One impact of a neutral 25 eV He atom on clean W(100) surface (normal incidence, impact line 1.21 Å from one top W atom and 1.58 Å from another top W atom, slab at 0 K) was studied in r²SCAN molecular dynamics (remark: the slab is thin for this impact; one trajectory, not a mean), where its residual kinetic energy of the retained atoms when the run ends at 341 fs equals 6.84 eV, its increase in potential energy at the end of the 341 fs run equals 12.37 eV and its E_diss (damping into the surrounding solid, end of the 341 fs run) equals 6.09 eV.
Within r²SCAN molecular dynamics, one impact of a neutral 25 eV Ar atom on initially bare Si(100), with buckled dimers (p(2×2)), after adding 8.5 F per nm² (incident along the normal, on a line that passes 0.78 Å from F 1.4 Å above the top and 0.24 Å from Si 0.1 Å below the top, slab at 0 K) (remark: one trajectory, not a mean) is found to have a residual kinetic energy of the retained atoms when the run ends at 517 fs of 4.63 eV, an increase in potential energy at the end of the 517 fs run of 10.80 eV and an E_diss (damping into the surrounding solid, end of the 517 fs run) of 9.42 eV.